Calculated properties

| Compound | Symmetry | Case | Theory | Remark | Result |
|---|---|---|---|---|---|
| orthorhombic Ti4MgN5 | Immm | neutral nitrogen interstitial, 50-atom simulation cell, with respect to the elemental phases | PET-OMAD-S (machine-learned potential) | - | E_form 4.07 eV |
| hexagonal Bi2PtSr6 | P-62m | potassium substitutional on strontium (11-fold site), 1 of 18 replaced | rMS-RPBEl | - | electronic density of states near the Fermi level (within about 0.4 eV) 0.594 states/eV per atom |
| orthorhombic ordered Sc3.5Ga1.5N | Cmmm | neutral gallium vacancy (next to 2 Ga and 10 Sc), 24-atom simulation cell, with respect to the elemental phases | r2SCAN+SOC | doubtful: it includes the strain energy of another functional's geometry | E_form 2.98 eV |
| rhombohedral CoI3 | R-3 | 2D sheet, 2L | HSE12s+SOC | - | ionization potential 5.67 eV |